At the DFT (r2SCAN) level, orthorhombic Ca$_3$Pt$_3$NiPd$_2$Ge$_6$ (F222) (remark: doubtful: the cell and its end members may not have kept one structure) shows an alloy formation enthalpy from the I-4m2 parent compounds CaPtPdGe$_2$ and CaPtNiGe$_2$ of -6.282 meV per atom.
According to DFT-PBEsol, Rb2PdF3Br (Amm2) (remark: without LO-TO splitting) has a highest Γ-point phonon frequency of 509 cm⁻¹.
At the DFT-PBEsol level, a (110) film of W6Ag (about 8 Å thick ({521} on the underlying cubic axes), with Re for the outermost W) shows a work function of 4.44 eV.
At the HISS level, the (11-20) surface of SrPtPoO6 (P312) (8.1 Å film) shows a calculated smallest valence-to-conduction band gap at the same k-point of 1.643 eV.